DFT results

[r2SCAN meta-GGA] TiGeSi (space group #63), substrate: diamond(001): misfit strain for the best simple match to diamond(001) = 1.3 %, area of the smallest commensurate cell on diamond(001) with at most 2% strain = 13 Å²